amorphous multicomponent oxide with In, Ga and Zn cations in a mole ratio of 4:1:1, O atom (neighbours Ga at 1.80 Å (which has 4 O), In at 2.08 Å (5 O), In at 2.11 Å (6 O)), defect-free, melt-quenched sample 5, broadened by 1 eV, energy scale aligned to the experimental peak of ZnO by r2SCAN with half a core hole (remark: not checked against measurements; a learned potential made the glass) → cross section at the 1st of 2 maxima in the O K-edge NEXAFS spectrum 1.23 Mb, peak absorption cross section at the oxygen K edge (2nd peak out of 2) 1.00 Mb
amorphous In-Ga-Zn oxide (In:Ga:Zn = 2:1:3), O atom (neighbours Zn at 1.95 Å (which has 4 O), Zn at 1.99 Å (4 O), Zn at 2.08 Å (4 O), In at 2.27 Å (6 O)), defect-free, quenched sample 1, 1 eV broadening, energy scale calibrated to ZnO's measured peak by LAK with a full core hole on r2SCAN geometries (remark: not checked against measurements; a learned potential made the glass) → cross section at the 1st of 3 maxima in the O K-edge NEXAFS spectrum 1.13 Mb, peak absorption cross section at the oxygen K edge (2nd peak out of 3) 0.83 Mb, O K-edge absorption cross section at the 3rd of 3 peaks 0.47 Mb
amorphous multicomponent oxide with In, Ga and Zn cations in a mole ratio of 1:3:2, O atom (neighbours Ga at 1.93 Å (which has 5 O), Ga at 1.99 Å (5 O), Ga at 2.03 Å (4 O), In at 2.28 Å (5 O); 2.35 Å from the defect) at an O vacancy (charge 0; the missing O was bonded to 1 In and 2 Ga; nearest metals Ga at 1.6 Å, Ga at 1.8 Å, In at 2.5 Å, Ga at 3.0 Å and Zn at 3.2 Å), spectral broadening 1 eV, measured ZnO peak used as the energy calibration standard by r2SCAN with half a core hole (remark: not checked against measurements; a learned potential made the glass) → cross section at the 1st of 2 maxima in the O K-edge NEXAFS spectrum 1.26 Mb, peak absorption cross section at the oxygen K edge (2nd peak out of 2) 0.82 Mb
a-InGaZnO₄ (low density, 5.53 g/cc), O atom (neighbours Ga at 1.87 Å (which has 4 O), Zn at 1.89 Å (4 O), In at 2.06 Å (5 O); 3.23 Å from the defect) at an O vacancy (charge 0; the missing O was bonded to 1 Ga and 3 Zn; nearest metals Zn at 1.7 Å, Ga at 1.8 Å, Zn at 2.2 Å, Zn at 3.3 Å and Zn at 3.5 Å), spectral broadening 1 eV, measured ZnO peak used as the energy calibration standard by r2SCAN with half a core hole (remark: not checked against measurements; a learned potential made the glass) → cross section at the 1st of 4 maxima in the O K-edge NEXAFS spectrum 0.63 Mb, peak absorption cross section at the oxygen K edge (2nd peak out of 4) 0.85 Mb, O K-edge absorption cross section at the 3rd of 4 peaks 1.09 Mb, maximum cross-section of the 4th of 4 peaks in the O K-edge absorption spectrum 0.46 Mb
Ga₂O₃ with an amorphous structure, O atom (neighbours Ga at 1.81 Å (which has 4 O), Ga at 1.94 Å (6 O), Ga at 2.00 Å (6 O)), defect-free, melt-quenched sample 5, broadened by 1 eV, energy scale aligned to the experimental peak of ZnO by LAK with a full core hole on r2SCAN geometries (remark: not checked against measurements; a learned potential made the glass) → cross section at the 1st of 3 maxima in the O K-edge NEXAFS spectrum 0.87 Mb, peak absorption cross section at the oxygen K edge (2nd peak out of 3) 1.04 Mb, O K-edge absorption cross section at the 3rd of 3 peaks 0.43 Mb
amorphous In-Ga oxide (In:Ga = 1:5), O atom (neighbours Ga at 1.90 Å (which has 4 O), Ga at 1.93 Å (4 O), Ga at 2.12 Å (5 O), In at 2.20 Å (6 O)), defect-free, quenched sample 7, 1 eV broadening, energy scale calibrated to ZnO's measured peak by r2SCAN with half a core hole (remark: not checked against measurements; a learned potential made the glass) → cross section at the 1st of 2 maxima in the O K-edge NEXAFS spectrum 1.21 Mb, peak absorption cross section at the oxygen K edge (2nd peak out of 2) 1.12 Mb
amorphous indium zinc oxide with an atomic In:Zn ratio of 5:1, O atom (neighbours In at 2.11 Å (which has 5 O), In at 2.12 Å (5 O), In at 2.23 Å (6 O), In at 2.27 Å (6 O); 3.8 Å from the defect) at an O vacancy (charge +2; the missing O was bonded to 3 In; nearest metals In at 1.9 Å, In at 2.1 Å, In at 3.0 Å, In at 3.6 Å and In at 3.7 Å), spectral broadening 1 eV, measured ZnO peak used as the energy calibration standard by r2SCAN with a full core hole (remark: not checked against measurements; a learned potential made the glass; includes a lasting rearrangement of the glass) → cross section at the 1st of 3 maxima in the O K-edge NEXAFS spectrum 1.07 Mb, peak absorption cross section at the oxygen K edge (2nd peak out of 3) 0.73 Mb, O K-edge absorption cross section at the 3rd of 3 peaks 0.43 Mb
amorphous indium gallium oxide with an atomic In:Ga ratio of 2:1, O atom (neighbours Ga at 1.86 Å (which has 4 O), In at 2.17 Å (5 O), In at 2.22 Å (7 O), In at 2.41 Å (7 O)), defect-free, melt-quenched sample 4, broadened by 1 eV, energy scale aligned to the experimental peak of ZnO by LAK with a full core hole on r2SCAN geometries (remark: not checked against measurements; a learned potential made the glass) → cross section at the 1st of 2 maxima in the O K-edge NEXAFS spectrum 1.15 Mb, peak absorption cross section at the oxygen K edge (2nd peak out of 2) 1.01 Mb
amorphous Ga-Zn oxide (Ga:Zn = 1:5), O atom (of a hydroxyl; neighbours Ga at 1.84 Å (which has 4 O), Zn at 2.03 Å (4 O); H at 0.987 Å; 0.99 Å from the defect) at interstitial H (charge +1; as a hydroxyl; nearest metals Zn at 2.3 Å, Zn at 2.4 Å, Zn at 2.4 Å, Ga at 2.6 Å and Zn at 3.1 Å), 1 eV broadening, energy scale calibrated to ZnO's measured peak by LAK with a full core hole on r2SCAN geometries (remark: not checked against measurements; a learned potential made the glass; includes a lasting rearrangement of the glass) → maximum cross section σ_max of the sole O K-edge absorption peak 1.38 Mb
amorphous In-Zn oxide (In:Zn = 1:2), O atom (neighbours Zn at 1.93 Å (which has 4 O), Zn at 1.98 Å (4 O), Zn at 2.05 Å (4 O), In at 2.23 Å (6 O)), defect-free, quenched sample 4, 1 eV broadening, energy scale calibrated to ZnO's measured peak by r2SCAN with a full core hole (remark: not checked against measurements; a learned potential made the glass) → cross section at the 1st of 2 maxima in the O K-edge NEXAFS spectrum 1.07 Mb, peak absorption cross section at the oxygen K edge (2nd peak out of 2) 0.50 Mb
amorphous multicomponent oxide with In, Ga and Zn cations in a mole ratio of 1:4:1, O atom (neighbours Ga at 1.80 Å (which has 4 O), Zn at 1.94 Å (4 O), In at 2.09 Å (5 O)), defect-free, melt-quenched sample 5, broadened by 1 eV, energy scale aligned to the experimental peak of ZnO by r2SCAN with a full core hole (remark: not checked against measurements; a learned potential made the glass) → cross section at the 1st of 3 maxima in the O K-edge NEXAFS spectrum 1.00 Mb, peak absorption cross section at the oxygen K edge (2nd peak out of 3) 0.73 Mb, O K-edge absorption cross section at the 3rd of 3 peaks 0.52 Mb
amorphous multicomponent oxide with In, Ga and Zn cations in a mole ratio of 2:2:1, O atom (of a hydroxyl; neighbours Ga at 1.83 Å (which has 4 O), In at 2.18 Å (5 O); H at 0.986 Å; 0.99 Å from the defect) at interstitial H (charge +1; as a hydroxyl; nearest metals Ga at 2.3 Å, Ga at 2.5 Å, Zn at 2.6 Å, In at 2.7 Å and Zn at 3.2 Å), spectral broadening 1 eV, measured ZnO peak used as the energy calibration standard by r2SCAN with half a core hole (remark: not checked against measurements; a learned potential made the glass) → cross section at the 1st of 2 maxima in the O K-edge NEXAFS spectrum 0.48 Mb, peak absorption cross section at the oxygen K edge (2nd peak out of 2) 1.53 Mb